First-principles data

Within r2SCAN+rVV10, the etch step (*O)2GeF2 + HCl(g) → (*O)GeClF2 + *OH (HCl breaking the Ge-O back bond; once the site has reacted with 1 HF; Ge in place of the reacting Si atom) on low-cristobalite SiO2(101) carrying 4.9 single silanol (≡Si–OH) sites per nm² (simulation box with 1.63 nm² in-plane area) (remark: this method missed its lab check on barriers) is found to have a reaction barrier measured from the adsorbed initial state of 0.90 eV, a saddle-point energy relative to the separated-reactant asymptote of 0.46 eV and an E_a,rev of 0.93 eV.

Within HSE06-D3(BJ)//r2SCAN+rVV10, the etch step (*Si)2(*SiH)SiF + HCl(g) → (*Si)(*SiH)SiClF + *SiH (HCl breaking the Si-Si back bond) on mono-H-terminated Si(100)-(2×1) (one H bonded to each dimer atom) (periodic surface cell, 1.18 nm² in area) (remark: r2SCAN+rVV10 missed its lab check on barriers) is found to have a reaction barrier with respect to the adsorbed reactant of 1.44 eV, a saddle-point energy relative to the separated reactants of 1.14 eV, a reverse reaction barrier of 1.51 eV and an effective activation energy E_a,eff (largest uphill climb from any state to a later one) of 1.44 eV.

Within r2SCAN+rVV10, the reaction SiH(NMe2)3 → Si(NMe2)3* + H* (SiH(NMe2)3 = tris(dimethylamino)silane) on clean (111) facet of Cu (0.88 nm² of surface per supercell) (remark: this method missed its lab check on barriers) is found to have an energy barrier with respect to the adsorbed state of 0.16 eV and a ΔE‡ relative to the separated reactants of -0.99 eV.

The reaction SiH2(g) + NH2* → NH(SiH3)* (insertion in a surface bond) at a surface Ga atom on H-terminated GaN(0001) apart from the reaction site (0.75 ML H coverage, H on an adjacent Ga, 1.05 nm² surface cell) was studied in RPBE//r2SCAN+rVV10 (remark: not checked against measurements; a higher saddle may lie on the way; the surface rearranged as it relaxed), where its activation energy with respect to the adsorbed reactant equals 3.10 eV and its E_a,rev equals 2.47 eV.

Within HSE06-D3(BJ)//r2SCAN+rVV10, the reaction 2 Sb (top layer) → Sb2(g) + a dimer vacancy (desorption of a group V dimer) at the two atoms of one dimer (bare Sb and bare Sb) on clean Ge(001)-2×1 terminated by a monolayer of Sb (slab model with a 2.56 nm² lateral cell) (remark: not checked against measurements; for the first to leave a perfect terrace; no saddle was found) is found to have an activation energy E_a of 5.92 eV.

Within rev-vdW-DF2//r2SCAN+rVV10, the reaction GeH2(g) + Cl* → GeH2Cl* (insertion in a surface bond) at a surface Ge atom on Cl-covered Ge(111) (1.25 nm² cell) (remark: not checked against measurements; other bonds change too; the saddle may be that of another motion) is found to have an activation energy with respect to the adsorbed reactant of 0.44 eV, a ΔE_TS with reactants at infinite separation as reference of -0.52 eV and an E_a,rev of 1.55 eV.

Within rev-vdW-DF2//r2SCAN+rVV10, the etch step (*N)2SnF2 + H2O(g) → (*N)SnF2(OH) + *NH (H2O breaking the Sn-N back bond; once the site has reacted with 1 HF; Sn in place of the reacting Si atom; the site also has a dative bond to *NH2) on β-Si3N4(0001) with 6.0 NH2 and 6.0 NH per nm² (1.50 nm² cell) (remark: r2SCAN+rVV10 missed its lab check on barriers; a higher saddle may lie on the way) is found to have a reaction barrier measured from the adsorbed initial state of 1.20 eV, a saddle-point energy relative to the separated-reactant asymptote of 0.62 eV and an E_a,rev of 0.98 eV.

Within RPBE//r2SCAN+rVV10, the reaction SiH4(g) → SiH3* + H* (dissociative adsorption; SiH3 goes to the P atom and H to the Ge atom) at the two atoms of one dimer (bare Ge and bare P) on clean Ge(001)-2×1 (2.56 nm² cell) (remark: r2SCAN+rVV10 missed its lab check on barriers) is found to have an activation energy with respect to the adsorbed reactant of 0.41 eV, a ΔE_TS with reactants at infinite separation as reference of 0.54 eV, an E_a,rev of 1.29 eV and a maximum uphill energy along the reaction pathway, from any state to any later one of 0.54 eV.